Computed values

compound; space group; method; result
SrThPt₄; F4̄3m; r2SCAN; average volume per atom 20 Å^3/atom
BaAc₂ThGeS₃; P4/mmm; r2SCAN; "mass density 7.00 g/cm3; ΔE vs. competing phases 14 meV per atom; cohesive energy per atom 5.45 eV per atom; DOS at the Fermi level 0.37 per eV per atom"